r²SCAN+rVV10//rev-vdW-DF2 gives HCOOH* → CHOH* + O* on EtCp-precovered Ru(0001) (1.9 EtCp/nm²) (slab area 1.59 × 10⁻¹⁴ cm² per cell) (remark: the same calculation in rev-vdW-DF2 missed its lab check on clean surfaces' barriers) an E_TS − E_IS, with the adsorbed reactant as initial state of 0.70 eV.
optB88-vdW//rev-vdW-DF2 predicts that the reaction MoH2Cp2* → MoH2(cyclo[CCHCHCHCH])(Cp)* + H* on Mo(110) precovered with 11.4 O per nm² (slab area 1.75 × 10⁻¹⁴ cm² per cell) (remark: the same calculation in rev-vdW-DF2 missed its lab check on clean surfaces' barriers; the layer has a lower arrangement that the search missed; the barrier may be far too high, as the path may not begin at the reactant's lowest pose; the layer rearranges into a higher form than its reference, and a lower one may exist) has an E_TS − E_IS, with the adsorbed reactant as initial state of 1.15 eV and a TS energy vs. gas-phase reactant of -0.67 eV.